Computed values

Q: What does DFT-LDA give for Mg₂AsI (R3m, No. 160) ((0001)-plane biaxial strain: +3%, cell clamped out of plane)?
A: The lowest optical phonon at the zone centre (negative if imaginary) is 38.04 cm⁻¹.

Q: What does GFN1-xTB (tight binding) give for beta-silicon nitride (P6₃/m, No. 176) (+0.75% isotropic strain within the (0001) plane)?
A: The energy relative to the unstrained cell is 1.635 meV/atom and the mean in-plane stress, positive in tension is 3.050 GPa.

Q: What does PET-OMAD-S (machine-learned potential) give for MgInTe2I (P2/m)?
A: The formation energy is -0.44 eV per atom.

Q: What does GGA-PBEsol give for GeSi13 (Cm)?
A: The calculated smallest direct gap is 0.818 eV.